Calculated properties

At the GGA-PBEsol level, P incorporated on the As sublattice in NiPt5As [Pmmm] (1 in 4) shows a density of electronic states g(E) within roughly 0.4 eV on either side of the Fermi level of 1.082 states/eV per atom, a net spin magnetisation per cell of 0.000 Bohr magnetons and a largest local magnetic moment (spin contribution) of 0.755 Bohr magnetons. At the GGA-PBEsol level, P incorporated on the Ge sublattice in Si4C3Ge [Amm2] (1 in 4) shows a substitution energy of -1.5 eV. According to HSE06, Cu4RuY5 [P4/mmm] has a calculated band gap of 0.0 eV. At the r²SCAN level, NiNb2 [P4/nmm] shows a calculated band gap of 0.0 eV. According to rev-vdW-DF2, Po2As2Se [C2/m] has a V/N of 28 Å^3/atom. At the HSE06 level, the (010) surface plane of NiPdPt2Fe2 [Cm] (7.6 Å film) shows a net magnetic moment μ of 1.5 μ_B/atom. At the r²SCAN level, a film with its surfaces parallel to the (11-20) planes of AuAgCa2As2 (about 9 Å thick, with Hg for the outermost Ag) shows a density of electronic states g(E) within roughly 0.2 eV on either side of the Fermi level of 0.360 states/eV per atom. At the HSE06 level, Ca incorporated on the Ba sublattice in Sn2Ag2Ba [I4/mmm] (1 in 5) shows a density of electronic states g(E) within roughly 0.4 eV on either side of the Fermi level of 0.324 states/eV per atom. According to GGA-PBEsol, the (100) surface of LiSr2RuO6 [I4/m] (5.4 Å film) has a conduction band minimum below the vacuum level of 5.3 eV. At the GGA-PBEsol level, the (110) surface plane of Ni2PdCo [P4/mmm] (7.3 Å film) shows a calculated band gap of 0.0 eV. According to PET-OMat-S (machine-learned potential), Rh5Al [P4/mmm] has a V/N of 14 Å^3/atom. At the SG4 level, the (100) surface of Rb4GaI5 [I4] (16.9 Å film) (remark: doubtful: it includes the strain energy of another functional's geometry) shows a surface energy γ of 0.1 J m-2. At the r²SCAN level, Rb2Mo3As3 [P-6m2] shows a lattice parameter a of 10.50 Å and a unit-cell edge length c of 4.446 Å. According to r²SCAN, Lu incorporated on the Cd sublattice in NaCl-type CdSe (1 in 16) has a substitution energy of -3.5 eV. At the TM level, Mn incorporated on the Sc sublattice (site 2 of 2) in HfPbSc2O6 [R3] (1 in 8) (remark: doubtful: it includes the strain energy of another functional's geometry) shows a substitution energy of 5.5 eV. According to HSE06, F incorporated on the S sublattice (site 3 of 4) in 8H-ZnS [P63mc] (12.5% F) has a calculated largest eigenvalue gap in the neighborhood of the Fermi level of 1.102 eV and a calculated energy of the lowest unoccupied state relative to the highest occupied state of 0.000 eV. Experiment gives undoped ZnS (8H, P63mc) a band gap of 3.83 eV.